rhombohedral NdCuO₃ (R3̄c) was studied in r2SCAN+U, where its shear modulus G equals 89 GPa and its tensile modulus equals 229 GPa.
Within r²SCAN, the (11-4) surface of Cd4Sb4AsP3 (C2) (remark: may be polar) is found to have a surface energy γ of 0.5 J/m².